Calculated properties

rev-vdW-DF2 run on CH3C(C)OH adsorbed on Cu(111) finished: shortest bond from adsorbate C to surface Cu = 1.94 Å, longest C-C bond length within the adsorbate = 1.49 Å, longest C-H bond length within the adsorbate = 1.10 Å, C-O bond length within the adsorbate = 1.35 Å, O-H bond length within the adsorbate = 0.98 Å